crystal, symmetry, case, functional, remark, result
Cs2Cu3HfF12, "R-3m, rhombohedral", "neutral native Cu interstitial, supercell size: 36 atoms, reference: pure elements", SevenNet-l3i5 (machine-learned potential), not the ground state, formation enthalpy 1.0 eV
Cd2STe (010) surface, "Pmc2_1, orthorhombic", 15.0 Å thick layer, MS1, -, electron affinity 4.2 eV
anti-PbCl2-type Cs2S (010) surface, -, 13.2 Å thick layer, GGA-PBEsol, -, surface energy σ 0.2 J m-2
CdGeAs2, "P-4m2, tetragonal", -, PET-OMAD-S (machine-learned potential), -, volume 25 A^3/atom